Computed values

| crystal | symmetry | system | method | remark | result | measured |
|---|---|---|---|---|---|---|
| rutile tin dioxide | No. 136 | - | r²SCAN | - | average discharge voltage to a 1.5 V cutoff vs. Li metal 1.98 V; Li storage capacity down to 1.5 V 237 mAh/g; volume change on Li uptake down to 1.5 V 40 %; proportion of total capacity available from complete Sn reduction 100 % | - |
| CaTh3As4 | No. 221 | - | the RPA on the bulk modulus (on r2SCAN's orbitals) | - | B0 (RPA) 96.8 GPa | - |
| gadolinium indate | No. 185 | - | r²SCAN | - | density 7.38 g/cm³; formation energy with respect to competing phases -5 meV/atom; cohesive energy of the solid 5.78 eV/atom | - |
| Y2Ir | Pnma | - | r²SCAN | the crystal is unstable | energy change ΔE on loss of yttrium as a solid 0 eV per Y atom | - |
| zinc oxide | - | - | r²SCAN | - | formation enthalpy -1.6 eV/atom | formation enthalpy -83.17 kcal/mol, or -1.803 eV/atom (wurtzite) |
| Al2VO5 | No. 63 | bands: r2scan | r²SCAN | - | bandwidth W of the frontier d states 2.20 eV; t_max (frontier d bands) 0.375 eV; variation in orbital energy among the frontier d orbitals 0.70 eV | - |
| NaSbTeO6 | No. 74 | - | the RPA on the volume (on PBEsol's orbitals) | - | V0 (RPA) 14.53 Å^3/atom | - |
| ErCo3Ga2 | P6/mmm | (0001) surface | r²SCAN | - | specific surface energy 1.8 J/m2 | - |
| NaTlO | No. 12 | - | r²SCAN | - | calculated minimum direct band gap 1.57 eV | - |
| cubic double perovskite strontium aluminum niobate | - | - | r²SCAN | - | density 5.50 g/cm³; formation energy with respect to competing phases -47 meV/atom; cohesive energy of the solid 6.36 eV/atom | - |
| full-Heusler Ru2TiGe | - | - | r²SCAN | - | formation enthalpy -0.8 eV/atom | - |
| Ca5Ga2Sb6 (110) | No. 55 | - | r2SCAN+rVV10 | - | vacuum work function 4.8 eV | - |
| MnCu7 | No. 225 | - | r²SCAN | - | bulk modulus B 149 GPa | - |
| AlB2-type BaGa2 (0001) | - | - | r2SCAN+rVV10 | - | vacuum work function 1.6 eV | - |
| RbNa2YI6 | No. 146 | - | diffusion Monte Carlo on cohesion (with LDA's fixed nodes) | - | DMC cohesive energy 3.14 eV/atom | - |
| Fe3CoGa (010) | No. 8 | - | r²SCAN | - | specific surface energy 2.1 J/m2 | - |
| ordered CuTe0.5S0.5 (100) | No. 29 | - | r²SCAN | perhaps lowered by a distortion | specific surface energy 0.2 J/m2 | - |
| hexagonal Sc3In (0001) | No. 194 | - | r²SCAN | - | vacuum work function 3.8 eV | - |
| KBi5S8 (20-1) | No. 12 | - | r²SCAN | may be polar | specific surface energy 0.2 J/m2 | - |
| Cs2HgSiTe4 | No. 121 | - | r2SCAN+rVV10 | - | net magnetization 0.0 μ_B/atom | - |
| CuGaCr4Se8 (311) | No. 216 | - | r²SCAN | - | specific surface energy 0.6 J/m2 | - |
| Y4Al2O | No. 139 | - | r²SCAN | - | density 4.19 g/cm³; formation energy with respect to competing phases 81 meV/atom; cohesive energy of the solid 4.91 eV/atom; density of states at the Fermi level 0.33 per eV per atom | - |
| C4H6O3N2 | No. 19 | - | r2SCAN+D4 | - | lattice energy 128.8 kJ mol⁻¹ | - |
| TlV4O8 | Cm | - | r2SCAN+U | - | net magnetization 0.4 μ_B/atom | - |
| Cu3Cr3Te8 | R-3m | - | r²SCAN | - | formation enthalpy -0.3 eV/atom | - |
| rock-salt MnO | Fm-3m | - | HSE06 | - | highest magnetic moment on any atom 4.25 μ_B; μ0M 0.00 T; energy change from FM to the most stable non-FM ordering -89 meV per magnetic atom | ordered moment 4.58 μB (for Mn) |
| Sr2BN2F | No. 62 | - | HSE06 | - | calculated electronic band gap 3.7 eV | - |
| Ni18MnO20 | I4/mmm | - | r2SCAN+U | - | net magnetization 0.1 μ_B/atom | - |
| SmTiGe | No. 139 | - | r²SCAN | - | formation enthalpy -0.8 eV/atom | - |
| AgIn2Te3I | No. 8 | - | the RPA on the volume (on r2SCAN's orbitals) | - | V0 (RPA) 36.15 Å^3/atom | - |
| Na2Mo2O7 | Cmce | - | HSE06 | - | calculated electronic band gap 4.6 eV | - |
| Fe3Ir4 (11-1) | No. 12 | - | r²SCAN | - | vacuum work function 4.3 eV | - |